Formula & Method & E − E$_{start}$ [eV] \\
\hline
Si: silicon with 2 B, 1 F and 1 H added, and 1 Si removed, in charge state −1, structure a519aa & r2SCAN & -0.36 \\